formula & symmetry & system & functional & remark & result \\
\hline
cassiterite (stannic oxide) & - & (101) slab, 5.3 Å thick & HSE & - & average nearest-neighbor distance ⟨d$_{NN}$⟩ 1.986 angstrom; distance between the top and bottom atomic planes of the slab 4.285 angstrom; smallest interatomic separation 1.955 angstrom \\
HfNb$_{2}$Ga$_{2}$ & P4/mbm, #127 & (100) slab, 14.0 Å thick & r²SCAN & - & average nearest-neighbor distance ⟨d$_{NN}$⟩ 2.626 angstrom; distance between the top and bottom atomic planes of the slab 12.62 angstrom; smallest interatomic separation 2.506 angstrom \\
Bi$_{5}$Sb$_{7}$ & Cm, #8 & (010) slab, 6.6 Å thick & r²SCAN & - & average nearest-neighbor distance ⟨d$_{NN}$⟩ 2.839 angstrom; distance between the top and bottom atomic planes of the slab 4.156 angstrom; smallest interatomic separation 2.748 angstrom \\
HfWSi & Pnma, #62 & (100) slab, 6.9 Å thick & r²SCAN & - & average nearest-neighbor distance ⟨d$_{NN}$⟩ 2.552 angstrom; distance between the top and bottom atomic planes of the slab 5.799 angstrom; smallest interatomic separation 2.414 angstrom \\
WTi3C4 & I4/mmm & (100) surface, 8.6 Å film & r²SCAN & - & average nearest-neighbor distance ⟨d$_{NN}$⟩ 2.092 angstrom; distance between the top and bottom atomic planes of the slab 6.555 angstrom; smallest interatomic separation 1.956 angstrom \\
Nb$_{3}$B$_{4}$ & Immm, #71 & (100) slab, 4.7 Å thick & r²SCAN & - & average nearest-neighbor distance ⟨d$_{NN}$⟩ 2.028 angstrom; distance between the top and bottom atomic planes of the slab 3.038 angstrom; smallest interatomic separation 1.752 angstrom \\
Ni$_{8}$In & I4/mmm, #139 & (100) slab, 7.6 Å thick & r²SCAN & - & average nearest-neighbor distance ⟨d$_{NN}$⟩ 2.384 angstrom; distance between the top and bottom atomic planes of the slab 6.156 angstrom; smallest interatomic separation 2.318 angstrom \\
Ni2GaGe2 & Pmmn & (100) surface, 4.0 Å film & r²SCAN & - & average nearest-neighbor distance ⟨d$_{NN}$⟩ 2.385 angstrom; distance between the top and bottom atomic planes of the slab 2.276 angstrom; smallest interatomic separation 2.346 angstrom \\
SrMgGa4 & - & (10-10) film, about 12 Å thick (on the ordered crystal's own axes), with Pb for the outermost Ga & GGA-PBEsol & - & average nearest-neighbor distance ⟨d$_{NN}$⟩ 2.849 angstrom; thickness d from the bottommost to the topmost atom 10.90 angstrom; distance from a substituted site to the nearest host atom in the film 2.859 angstrom \\
Ru3Ir2NiAl2 & - & (110) film, about 8 Å thick (on the ordered crystal's own axes), with Ti for the outermost Al & GGA-PBEsol & - & average nearest-neighbor distance ⟨d$_{NN}$⟩ 2.519 angstrom; thickness d from the bottommost to the topmost atom 6.316 angstrom; distance from a substituted site to the nearest host atom in the film 2.502 angstrom \\
BaCaCdAs2 & Cmc21 & (100) surface, 8.8 Å film & HSE & - & average nearest-neighbor distance ⟨d$_{NN}$⟩ 2.814 angstrom; distance between the top and bottom atomic planes of the slab 6.978 angstrom; smallest interatomic separation 2.615 angstrom \\
TiMnFePt & F-43m & (110) surface, 4.2 Å film & GGA-PBEsol & doubtful & average nearest-neighbor distance ⟨d$_{NN}$⟩ 2.325 angstrom; distance between the top and bottom atomic planes of the slab 2.283 angstrom; smallest interatomic separation 2.134 angstrom \\